DFT results

Crystal  Space group  Case  Method  Result
Hf3S2SeTe3  Cm  sheet, 1 layer  HSE06+D3(BJ)  calculated smallest direct gap 0.426 eV
(110)-oriented Ag2Au3 surface  I4/mmm  8.1 Å slab  r2SCAN+SOC  work function 4.68 eV